Simulation summary

transition-state theory on optB88-vdW//r²SCAN+rVV10 (no better than guessing on published processes) run on clean W(110) vs. SiOCH modelled as methylated a-SiO2 with 2.8 Si-CH3/nm² and 1.4 OH/nm², initial uptake of tetrakis(dimethylamido)hafnium after the inhibitor (dimethylamino)trimethylsilane (100 Pa; a full layer wherever it stays), precursor partial pressure 10 Pa (remark: r2SCAN+rVV10 missed its lab check on sticking probabilities; first steps on ideal surfaces, not a film's selectivity; one patch of a glass that a learned potential made; the slab may have a lower form; this approach missed its lab check on selectivity; uptake on SiOCH is rough; uptake on W(110) may be too high) finished: log10 of the relative uptake rate on W(110) versus SiOCH at 150 °C = -7.3, log10 of the relative uptake rate on W(110) versus SiOCH at 250 °C = -6.2, log10 of the relative uptake rate on W(110) versus SiOCH at 350 °C = -5.4